Simulation summary

According to isotropic Eliashberg theory in r2SCAN, orthorhombic LiNaC₁₂ (Pmmm) (spin-orbit: if heavy) has a superconducting critical temperature Tc (isotropic Migdal–Eliashberg, r2SCAN, with any spin–orbit coupling correction) of 1.7 K.